Simulation summary

r²SCAN on r²SCAN+rVV10 geometries predicts that a slab model of the monoclinic HfO2 (111) surface (P21/c, free-standing, 5 cation layers) (2×1 in-plane supercell, unpassivated) (remark: not checked against measurements) has a surface energy (mean of both faces) of 1.49 J/m2, an energy relative to the bulk monoclinic (P21/c) phase of 450.9 meV per cation and a magnitude of the difference between its faces' vacuum levels of 0.00 eV.
r²SCAN+rVV10 predicts that a free-standing (100) film of 5 cation layers cut from monoclinic (P21/c) Hf0.5Zr0.5O2 (Hf and Zr in alternate planes, bare) (remark: not checked against measurements) has a surface energy (mean of both faces) of 2.29 J/m2, an energy relative to the bulk monoclinic (P21/c) phase of 782.8 meV per cation and a magnitude of the difference between its faces' vacuum levels of 0.23 eV.
LDA on r²SCAN+rVV10 geometries predicts that a freestanding (110)-oriented tetragonal ZrO2 (P42/nmc) thin film with a thickness of 6 cation layers (ε∥ = -1.5% (biaxial), both faces clean, (hkl) in the 3.6 × 3.6 × 5.2 Å setting) (remark: not checked against measurements; it may have no barrier to the lower form; only metastable) has a surface energy (mean of both faces, relative to the equally strained crystal) of 2.08 J/m2, an energy relative to the bulk monoclinic (P21/c) phase without strain of 594.9 meV per cation and a magnitude of the difference between its faces' vacuum levels of 0.01 eV.
rev-vdW-DF2 predicts that the (011) orthorhombic HfSi surface [Pnma] (outer planes as cut: Si2/Hf2/Hf2/Si2 at depths of 0.0/0.8/1.6/2.4 Å, axes: 6.9 × 3.8 × 5.2 Å) (remark: not checked against measurements) has a surface energy of 2.15 J/m2.
PBEsol on r²SCAN+rVV10 geometries predicts that a free-standing (100) film of 4 cation layers cut from α-PbO2-type (Pbcn) TiO2 (indexed on a 4.5 × 5.5 × 4.9 Å cell, bare) (remark: not checked against measurements) has a surface energy (mean of both faces) of 1.29 J/m2 and a magnitude of the difference between its faces' vacuum levels of 0.00 eV.
one-shot HSE06 on r²SCAN+rVV10 orbitals and geometries predicts that a free-standing (110) film of 3 cation layers cut from zinc blende (F-43m) AlN (indexed with a = 4.4 Å, b = 4.4 Å, c = 4.4 Å, no adsorbates) (remark: not checked against measurements) has a surface energy (mean of both faces) of 2.55 J/m2, an energy relative to the bulk wurtzite (P63mc) phase of 1481.7 meV per cation and an energy of the crystal that it was cut from relative to the bulk wurtzite (P63mc) phase of 51.4 meV per cation.
PBEsol predicts that the (6 5 -1) face of cubic NiAl [Pm-3m] (unreconstructed (110) vicinal) (remark: not checked against measurements) has a surface energy of 1.96 J/m2.
PBEsol on r²SCAN+rVV10 geometries gives the 5-cation-layer CeO2(111) slab (fluorite, Fm-3m) in vacuum (after adsorption of 1 NH3 per 51 Å² on each of the two surfaces) (remark: not checked against measurements) a surface energy (mean of both faces, relative to the crystal and free NH3 at 0 K) of 0.64 J/m2, an energy relative to the bulk cubic (fluorite, Fm-3m) phase and free NH3 at 0 K of 204.2 meV per cation and an energy change from the bare film (per NH3 taken up, negative if favorable) of -0.590 eV.
rev-vdW-DF2 gives the (101) orthorhombic NiSi surface [Pnma] (outer planes as cut: Si/Ni/Ni/Ni2 at depths of 0.0/0.1/0.2/1.6 Å, axes: 5.2 × 3.4 × 5.6 Å) (remark: not checked against measurements) a surface energy (at mid-range chemical potentials) of 2.43 J/m2, a surface energy (Si-poor limit) of 2.32 J/m2 and a surface energy (Si-rich limit) of 2.54 J/m2.
r²SCAN+rVV10//rev-vdW-DF2 predicts that the (001) surface of WSi2 [I4/mmm] (outer planes as cut: W/Si/Si/W at depths of 0.0/1.3/2.6/3.9 Å, axes: 3.2 × 3.2 × 7.9 Å) (remark: not checked against measurements) has a surface energy (at mid-range chemical potentials) of 5.09 J/m2.